Computed values

When Lu3O (P63/mcm, No. 193) is calculated with HSE06, the DOS within ~0.2 eV of E_F is 0.666 states/eV per atom, the Hill-averaged shear modulus G_H is 44.96 GPa, the Hill-averaged Young's modulus is 111.9 GPa, the stiffness matrix element C11 is 125.3 GPa, the stiffness matrix element C12 is 57.10 GPa and the stiffness matrix element C13 is 34.57 GPa.